We ran ωB97M-V/SMD//B3LYP-D4 with no outer waters on aqueous [Sn(OH)6]²⁻ (octahedral, singlet) and found that its IAO charge on Sn is 1.90 e, its IAO group charge averaged over the hydroxide ligands is -0.65 e and its maximum hydrogen IAO charge is 0.371 e.
When the [Sn(C5H7O2)(OH)3(H2O)] species in an aqueous medium (distorted octahedral, singlet, ligand bound by 2 carbonyl O; ligand, in any protonation state: acetylacetonate) is calculated with ωB97M-V/SMD//B3LYP-D4 with no outer waters, the IAO charge on Sn is 1.96 e, the intrinsic atomic orbital charge on the acetylacetonate ligand is -0.41 e, the aqua ligand charge (IAO) is 0.17 e, the IAO group charge averaged over the hydroxide ligands is -0.57 e and the maximum hydrogen IAO charge is 0.439 e.
When the aqueous species SnF(H2O)5³⁺ (octahedral, S = 0) is calculated with ωB97M-V/SMD//B3LYP-D4 with no outer waters, the IAO charge on Sn is 2.18 e, the q_IAO(F ligand) is -0.60 e, the average intrinsic atomic orbital (IAO) charge per coordinated water molecule is 0.28 e and the maximum hydrogen IAO charge is 0.477 e.
We ran ωB97M-V/SMD//B3LYP-D4 with no outer waters on the aqueous species Sn(H3SiO4)(OH)5²⁻ (octahedral, singlet, ligand bound by 1 O, protonated at O ×3; ligand, in any protonation state: silicate) and found that its IAO charge on Sn is 1.91 e, its IAO fragment charge of the H3SiO4 ligand is -0.86 e, its IAO group charge averaged over the hydroxide ligands is -0.61 e and its maximum hydrogen IAO charge is 0.416 e.
When [SnCl2(OH)]- in aqueous media (TPY-3 geometry, singlet spin state) is calculated with ωB97M-V/SMD//B3LYP-D4 with no outer waters, the IAO charge on Sn is 0.87 e, the average Cl ligand charge (IAO) is -0.62 e, the net IAO charge on coordinated hydroxide is -0.63 e and the maximum hydrogen IAO charge is 0.370 e.
We ran ωB97M-V/SMD//B3LYP-D4 with no outer waters on the aqueous species Sn(HPO4)(OH)2²⁻ (trigonal pyramidal, singlet, ligand bound by 1 phosphoryl O, protonated at phosphoryl O; ligand, in any protonation state: phosphate) and found that its IAO charge on Sn is 1.02 e, its IAO fragment charge of the HPO4 ligand is -1.77 e, its IAO group charge averaged over the hydroxide ligands is -0.62 e and its maximum hydrogen IAO charge is 0.378 e.
When the aqueous species SnCl3(OH)3²⁻ (octahedral, S = 0) is calculated with ωB97M-V/SMD//B3LYP-D4 with no outer waters, the IAO charge on Sn is 1.62 e, the average Cl ligand charge (IAO) is -0.60 e, the IAO group charge averaged over the hydroxide ligands is -0.60 e and the maximum hydrogen IAO charge is 0.379 e.
We ran ωB97M-V/SMD//B3LYP-D4 with no outer waters on the [Sn(C2H4O2)(OH)(H2O)2]⁺ cation in water (distorted seesaw, singlet, ligand bound by 1 carboxyl O, protonated at carboxyl O; ligand, in any protonation state: acetate) and found that its IAO charge on Sn is 1.19 e, its intrinsic atomic orbital charge on the acetate ligand is -0.01 e, its net IAO charge on coordinated hydroxide is -0.48 e, its average intrinsic atomic orbital (IAO) charge per coordinated water molecule is 0.15 e and its maximum hydrogen IAO charge is 0.436 e.
When aqueous [SnF4(H2O)2] (octahedral, singlet) is calculated with ωB97M-V/SMD//B3LYP-D4 with no outer waters, the IAO charge on Sn is 2.17 e, the average F ligand charge (IAO) is -0.65 e, the average intrinsic atomic orbital (IAO) charge per coordinated water molecule is 0.22 e and the maximum hydrogen IAO charge is 0.458 e.
When [SnF3(OH)2(H2O)]- in aqueous media (octahedral, S = 0) is calculated with ωB97M-V/SMD//B3LYP-D4 with no outer waters, the IAO charge on Sn is 2.06 e, the average F ligand charge (IAO) is -0.70 e, the IAO group charge averaged over the hydroxide ligands is -0.57 e, the aqua ligand charge (IAO) is 0.17 e and the maximum hydrogen IAO charge is 0.441 e.
We ran ωB97M-V/SMD//B3LYP-D4 with no outer waters on aqueous [Sn(HO2)(OH)3(H2O)2] (octahedral, singlet, ligand bound by 1 O, protonated at O; ligand, in any protonation state: peroxide) and found that its IAO charge on Sn is 1.95 e, its IAO fragment charge of the HO2 ligand is -0.57 e, its average intrinsic atomic orbital (IAO) charge per coordinated water molecule is 0.16 e, its IAO group charge averaged over the hydroxide ligands is -0.57 e and its maximum hydrogen IAO charge is 0.440 e.
We ran ωB97M-V/SMD//B3LYP-D4 with no outer waters on aqueous [SnCl(OH)5]²⁻ (octahedral, singlet) and found that its IAO charge on Sn is 1.82 e, its q_IAO(Cl ligand) is -0.64 e, its IAO group charge averaged over the hydroxide ligands is -0.64 e and its maximum hydrogen IAO charge is 0.374 e.
We ran ωB97M-V/SMD//B3LYP-D4 with no outer waters on [SnCl2(OH)3(H2O)]- in aqueous media (octahedral, S = 0) and found that its IAO charge on Sn is 1.72 e, its average Cl ligand charge (IAO) is -0.56 e, its IAO group charge averaged over the hydroxide ligands is -0.58 e, its aqua ligand charge (IAO) is 0.15 e and its maximum hydrogen IAO charge is 0.434 e.
We ran ωB97M-V/SMD//B3LYP-D4 with no outer waters on aqueous [Sn(HO2)2(OH)2(H2O)2] (octahedral, singlet, ligand bound by 2 O, protonated at O ×2; ligand, in any protonation state: peroxide) and found that its IAO charge on Sn is 1.94 e, its average IAO charge per HO2 ligand is -0.57 e, its IAO group charge averaged over the hydroxide ligands is -0.55 e, its average intrinsic atomic orbital (IAO) charge per coordinated water molecule is 0.15 e and its maximum hydrogen IAO charge is 0.444 e.
When aqueous [SnCl(H2O)3]⁺ (seesaw, singlet) is calculated with ωB97M-V/SMD//B3LYP-D4 with no outer waters, the IAO charge on Sn is 1.10 e, the q_IAO(Cl ligand) is -0.55 e, the average intrinsic atomic orbital (IAO) charge per coordinated water molecule is 0.15 e and the maximum hydrogen IAO charge is 0.438 e.
When the [SnF2(OH)2(H2O)2] species in an aqueous medium (octahedral, S = 0) is calculated with ωB97M-V/SMD//B3LYP-D4 with no outer waters, the IAO charge on Sn is 2.06 e, the average F ligand charge (IAO) is -0.67 e, the IAO group charge averaged over the hydroxide ligands is -0.56 e, the average intrinsic atomic orbital (IAO) charge per coordinated water molecule is 0.20 e and the maximum hydrogen IAO charge is 0.448 e.